In experiments on AlN (Fm-3m), the bulk modulus is 221 GPa (rock-salt, high-pressure phase, zero-pressure value, energy-dispersive XRD). AlN (aluminum nitride) (Fm-3m, #225) was studied in r2SCAN+SOC, where its bulk modulus B equals 279 GPa.